Simulation summary

[HSE06] C16H24Br4N2Zn in No. 1: calculated band gap = 4.2 eV
[HSE06] chalcopyrite InGaP2 in I-42d: calculated band gap = 2.0 eV [expt.: InGaP2 (phase not stated): band gap = 1.8 eV]
[r²SCAN+U] manganous sulfate in No. 216: calculated band gap = 5.0 eV
[HSE06] MgFeAlO4 in No. 91: calculated band gap = 3.4 eV
[HSE06] Co3Se2S2 in C2/m: calculated band gap = 0.7 eV
[r²SCAN+rVV10] Cs4Ca3PuCl12 in No. 229: calculated band gap = 0.6 eV
[HSE06] α-Hf(HPO4)2·H2O: calculated band gap = 7.7 eV
[r2SCAN] CaMg2MoN4 in Pmn21: calculated band gap = 3.3 eV
[r²SCAN+U] NiNpMoO6 in No. 163: calculated band gap = 0.9 eV
[r²SCAN+rVV10] SnTa2Te4 in No. 14: calculated band gap = 0.0 eV
[HSE06] ThPu2N4 in No. 63: calculated band gap = 0.0 eV
[HSE06] ZnIn2Cl8 in No. 12: calculated band gap = 4.3 eV
[HSE06] C10H6CdN12 in No. 141: calculated band gap = 4.4 eV
[r2SCAN] RbGa(SeO4)2 in No. 12: calculated band gap = 3.8 eV
[HSE06] berlinite (aluminium orthophosphate) in No. 152: calculated band gap = 7.7 eV [expt.: AlPO4 (phase not stated): optical gap = 8.1 eV]
[HSE06] KLiTlBi in No. 160: calculated band gap = 0.3 eV
[r2SCAN] Ba4Sr3Ca2 in No. 12: calculated band gap = 0.0 eV
[r2SCAN] Ca2Ni4InAs3 in No. 115: calculated band gap = 0.0 eV
[HSE06] Pd8Ge2Si in C2/m: calculated band gap = 0.0 eV
[HSE06] C35H27N3O2 in No. 5: calculated band gap = 4.2 eV
[HSE06] yttrium oxide bromide in No. 166: calculated band gap = 4.9 eV
[HSE06] AuNbS3 in No. 11: calculated band gap = 0.5 eV
[r²SCAN+U+rVV10] UTiBr6 in No. 12: calculated band gap = 0.5 eV
[r2SCAN] Y2RuSi in No. 11: calculated band gap = 0.0 eV